Computed values

Li7Mg [P-6m2], Ag substituting for Mg, 1 in 6
functional: r2SCAN meta-GGA
DOS near EF (about ±0.4 eV): 0.415 states/eV per atom

CuGaGe₂O₆ [R3], Sb_Ge center (site 1 of 2), 1 of 8 replaced
functional: r2SCAN+SOC
DOS near EF (about ±0.4 eV): 0.132 states/eV per atom

PtNiAl2 [Pmn21], Ga substituting for Ni, 25% Ga
functional: DFT (PBE)
DOS near EF (about ±0.4 eV): 0.333 states/eV per atom

AgAl₃ [P4/mmm], Cᵢ× center, 32-atom supercell at -1% (001) epitaxial strain
functional: PBE+D3(BJ)
DOS near EF (about ±0.4 eV): 0.306 states/eV per atom

Ni3Cu3Al2 [P-4m2], neutral Cu-on-Ni antisite (site 1 of 3), 32-atom cell
functional: r2SCAN meta-GGA
DOS near EF (about ±0.4 eV): 0.370 states/eV per atom

CsAgF₃ perovskite [I4/mcm], Cl_F center (6-fold site), doped with 4.17% chlorine
functional: DFT (PBE)
DOS near EF (about ±0.4 eV): 0.235 states/eV per atom

Mg [Fm-3m], neutral H interstitial, 36-atom cell
functional: DFT (PBEsol)
DOS near EF (about ±0.4 eV): 0.445 states/eV per atom

Si4C3Ge [Amm2], neutral Si vacancy (next to 3 C), 32-atom cell
functional: r2SCAN meta-GGA
DOS near EF (about ±0.4 eV): 0.069 states/eV per atom

RhIr₃O₈ [P2/m]
functional: DFT (PBE)
DOS near EF (about ±0.4 eV): 0.501 states/eV per atom

TiTaNbC₃ [P3m1], Zr_Ti center, 1 of 4 replaced
functional: DFT (PBE)
DOS near EF (about ±0.4 eV): 0.332 states/eV per atom

RhPtO₄ [Cmmm], Bi_Rh center, 1 of 4 replaced
functional: RPBE
DOS near EF (about ±0.4 eV): 0.469 states/eV per atom

Rb₂PdAgF₆ [I4/mmm], V_Rb× center, calculated in a cell of 30 atoms
functional: rev-vdW-DF2
DOS near EF (about ±0.4 eV): 0.244 states/eV per atom

CoNiAl₃ [R3m], Zn_Ni center, doped with 25% zinc
functional: DFT (PBE)
DOS near EF (about ±0.4 eV): 0.712 states/eV per atom
DOS spin polarization near EF: -25.66 %
net μ_spin per cell: 4.015 Bohr magnetons
maximum local spin moment: 1.187 Bohr magnetons

NbSiC₂ [R3m], Bi_Si center, 1 of 7 replaced
functional: DFT (PBE)
DOS near EF (about ±0.4 eV): 0.385 states/eV per atom

hcp Au [P63/mmc], Cd substituting for Au, 1 in 36
functional: DFT (PBE)
remark: doubtful
DOS near EF (about ±0.4 eV): 0.306 states/eV per atom

HfTaNbN₃ [P2₁/m], V_Nb× center, calculated in a cell of 24 atoms
functional: AM05
DOS near EF (about ±0.4 eV): 0.276 states/eV per atom